[HSE06] Tl2CeSe2Cl2 [I4/mmm]: calculated E_g (direct) = 1.25 eV, calculated E_g (with SOC) = 1.03 eV, calculated minimum direct band gap with spin-orbit coupling = 1.03 eV